First-principles data

Task: estimate the GGA-PBEsol result for rock-salt CaSe in Fm-3m (+3% uniaxial strain along [001], other dimensions held).
Answer: mean distance to the nearest neighbour 2.931 Å, shortest distance from Se to its first shell of neighbours 2.931 Å and longest distance from Se to its first shell of neighbours 3.019 Å

Task: estimate the GGA-PBEsol result for Ag2H in P-3m1.
Answer: volume 12.0 Å³/atom